We ran r²SCAN+rVV10 on CsTlCu2I4 in I222 and found that its distance to the next valence band is 0.14 eV.
When CrCu₂Cs₂S₄ in P4₂/mcm, #132 is calculated with r²SCAN shifted to the HSE06 gap, the refractive index at 589 nm (across c) is 2.38 and the refractive index at 589 nm (along c) is 2.48.
When Sn₁₂Cu₄Sr in Im3̄, #204 is calculated with DFT (r2SCAN), the electrons per atom (filled shells, Cu 3d) is 9.7, the band centre from the Fermi level (filled shells, Cu 3d) is -3.76 eV, the electrons per atom (filled shells, Sn 5s) is 1.6, the band centre from the Fermi level (filled shells, Sn 5s) is -7.03 eV, the electrons per atom (filled shells, Sn 5p) is 2.6 and the band centre from the Fermi level (filled shells, Sn 5p) is -2.92 eV.
We ran r²SCAN+rVV10 on Tl₂LiNaCl₈ in I4̄, #82 and found that its distance to the next valence band is 0.00 eV.
When YPd2Si2 in I4/mmm is calculated with DFT (r2SCAN), the formation energy is -0.98 eV per atom.
When ScZr2Mn in I4/mmm is calculated with DFT (r2SCAN), the volume is 21.3 Å³ per atom.
We ran r²SCAN+rVV10 on the 121Sb Mössbauer effect in La₅SbS₄ in Immm, #71 and found that its isomer shift against InSb (Sb) is 1.02 mm/s, its quadrupole coupling (Sb) is 1.26 mm/s, its field gradient Vzz (Sb) is -2.87 ×10²¹ V/m² and its field gradient's asymmetry (Sb) is 0.19.
We ran DFT (r2SCAN) on HfRu₂Si in Cmcm, #63 and found that its mean interband ε2 from 800 to 2500 nm is 20.